crystal  space group  system  theory  remark  result
Nb5Ru  P4/mmm  +1.6% uniaxial strain along [100], other dimensions held  HSE06  -  lowest Γ-point phonon frequency excluding acoustic modes (imaginary reported as negative) 79.55 cm⁻¹
ThOsH6  R-3m  +2% biaxial strain in the (10-10) plane  r²SCAN  -  lowest Γ-point phonon frequency excluding acoustic modes (imaginary reported as negative) 53.53 cm⁻¹; direction-averaged optical dielectric constant 8.111; orientationally averaged refractive index in the long-wavelength limit 2.848
cubic intermetallic MgInBi  F-43m  -  LDA  -  lowest Γ-point phonon frequency excluding acoustic modes (imaginary reported as negative) 64.48 cm⁻¹
tetragonal AgSrPO4  I-4  on the lattice of CaAgPO4  PBEsol  -  lowest Γ-point phonon frequency excluding acoustic modes (imaginary reported as negative) -73.62 cm⁻¹; direction-averaged optical dielectric constant 2.890; orientationally averaged refractive index in the long-wavelength limit 1.700; extraordinary minus ordinary refractive index -0.017
CaCuTeF  P4/nmm  +1.5% biaxial strain in the (001) plane  SevenNet-0 (machine-learned potential)  -  lowest Γ-point phonon frequency excluding acoustic modes (imaginary reported as negative) -37.32 cm⁻¹
In2Al2NP3  Pmm2  -1.5% uniaxial strain along [010]  PET-OMAD-S (machine-learned potential)  -  lowest Γ-point phonon frequency excluding acoustic modes (imaginary reported as negative) 63.24 cm⁻¹
AgCuAl6  Fm-3m  -  PET-OMAD-S (machine-learned potential)  -  lowest Γ-point phonon frequency excluding acoustic modes (imaginary reported as negative) 74.68 cm⁻¹
monoclinic cesium sodium indium iodide (Cs2NaInI4)  P2/m  +2% biaxial strain in the (001) plane  PBEsol  -  lowest Γ-point phonon frequency excluding acoustic modes (imaginary reported as negative) 16.80 cm⁻¹; direction-averaged optical dielectric constant 3.752; orientationally averaged refractive index in the long-wavelength limit 1.937
monoclinic GaInOSe2  Cc  -  PBEsol  -  lowest Γ-point phonon frequency excluding acoustic modes (imaginary reported as negative) 38.64 cm⁻¹; direction-averaged optical dielectric constant 5.697; orientationally averaged refractive index in the long-wavelength limit 2.387
tetragonal CuScOS  P4/nmm  at 5 GPa  r²SCAN  -  lowest Γ-point phonon frequency excluding acoustic modes (imaginary reported as negative) 55.54 cm⁻¹; direction-averaged optical dielectric constant 7.727; orientationally averaged refractive index in the long-wavelength limit 2.780; extraordinary minus ordinary refractive index -0.146
tetragonal intermetallic Fe5Ni  P4/mmm  +1.5% uniaxial strain along [001]  PET-OMat-S (machine-learned potential)  not the ground state  lowest Γ-point phonon frequency excluding acoustic modes (imaginary reported as negative) 73.07 cm⁻¹
triclinic ordered Ta0.5Nb0.5WMo4  P-1  +2.4% biaxial strain in the (100) plane  MACE-MPA-0 (machine-learned potential)  -  lowest Γ-point phonon frequency excluding acoustic modes (imaginary reported as negative) 106.8 cm⁻¹
Mo2CuAl  P4/mmm  -  HSE06  -  lowest Γ-point phonon frequency excluding acoustic modes (imaginary reported as negative) 143.4 cm⁻¹
KInSe2  P-3m1  -  r²SCAN  -  lowest Γ-point phonon frequency excluding acoustic modes (imaginary reported as negative) 87.35 cm⁻¹; direction-averaged optical dielectric constant 5.965; orientationally averaged refractive index in the long-wavelength limit 2.442
YAlF6  Fm-3m  -1.5% biaxial strain in the (001) plane  PBEsol  -  lowest Γ-point phonon frequency excluding acoustic modes (imaginary reported as negative) -73.72 cm⁻¹; direction-averaged optical dielectric constant 1.976; orientationally averaged refractive index in the long-wavelength limit 1.406; extraordinary minus ordinary refractive index 0.002
tetragonal B2PAs  P-4m2  +0.75% biaxial strain in the (100) plane  PET-OMat-S (machine-learned potential)  -  lowest Γ-point phonon frequency excluding acoustic modes (imaginary reported as negative) 252.5 cm⁻¹
tetragonal intermetallic Hf2Ni  I4/mcm  -  PBEsol  -  lowest Γ-point phonon frequency excluding acoustic modes (imaginary reported as negative) 93.82 cm⁻¹
tetragonal intermetallic Pt4Pd3Al  I4/mmm  -  PBEsol  -  lowest Γ-point phonon frequency excluding acoustic modes (imaginary reported as negative) 76.33 cm⁻¹
cubic intermetallic ScNi4Au  F-43m  +3.6% uniaxial strain along [111]  PET-MAD-S 1.6 (machine-learned potential)  -  lowest Γ-point phonon frequency excluding acoustic modes (imaginary reported as negative) 105.5 cm⁻¹
cubic ordered Zr0.5Ti0.5Mn2  F-43m  -  PBEsol  -  lowest Γ-point phonon frequency excluding acoustic modes (imaginary reported as negative) 157.4 cm⁻¹
FrGaO2  I-42d  -2.4% biaxial strain in the (001) plane  PBEsol  -  lowest Γ-point phonon frequency excluding acoustic modes (imaginary reported as negative) 40.16 cm⁻¹; direction-averaged optical dielectric constant 3.910; orientationally averaged refractive index in the long-wavelength limit 1.977; extraordinary minus ordinary refractive index -0.010
BeHgPb2As4  I-42m  -  r²SCAN  -  lowest Γ-point phonon frequency excluding acoustic modes (imaginary reported as negative) 37.80 cm⁻¹
hexagonal intermetallic AuAl  P6/mmm  -  EAM (force field)  -  lowest Γ-point phonon frequency excluding acoustic modes (imaginary reported as negative) -63.81 cm⁻¹
monoclinic Mg4GeTe3S2  Cm  -  MACE-MPA-0 (machine-learned potential)  -  lowest Γ-point phonon frequency excluding acoustic modes (imaginary reported as negative) -104.7 cm⁻¹
Sr2CN2F2  P-3m1  -1% uniaxial strain along [1-100]  optPBE-vdW  -  lowest Γ-point phonon frequency excluding acoustic modes (imaginary reported as negative) 67.20 cm⁻¹
tetragonal gallium silicide (Ga4Si)  I4/m  -  HSE06  -  lowest Γ-point phonon frequency excluding acoustic modes (imaginary reported as negative) 53.13 cm⁻¹
orthorhombic hafnium aluminum silicide (Hf2AlSi2)  Immm  +1.6% biaxial strain in the (010) plane  PBEsol  -  lowest Γ-point phonon frequency excluding acoustic modes (imaginary reported as negative) 91.83 cm⁻¹
triclinic AlGaCdSe3Te  P1  -  r²SCAN  -  lowest Γ-point phonon frequency excluding acoustic modes (imaginary reported as negative) 58.51 cm⁻¹; direction-averaged optical dielectric constant 6.420; orientationally averaged refractive index in the long-wavelength limit 2.534
B2 FeCo  Pm-3m  +2.4% biaxial strain in the (110) plane  MACE-MPA-0 (machine-learned potential)  -  lowest Γ-point phonon frequency excluding acoustic modes (imaginary reported as negative) 200.0 cm⁻¹
tetragonal iridium germanide (IrGe2)  I4/mcm  -  PET-OMat-S (machine-learned potential)  -  lowest Γ-point phonon frequency excluding acoustic modes (imaginary reported as negative) 54.39 cm⁻¹
TaPt2  Cmcm  -  r²SCAN  -  lowest Γ-point phonon frequency excluding acoustic modes (imaginary reported as negative) 50.59 cm⁻¹
monoclinic ordered Sn0.1Si0.3Ge0.6  Cm  at 2 GPa  r²SCAN  -  lowest Γ-point phonon frequency excluding acoustic modes (imaginary reported as negative) 68.87 cm⁻¹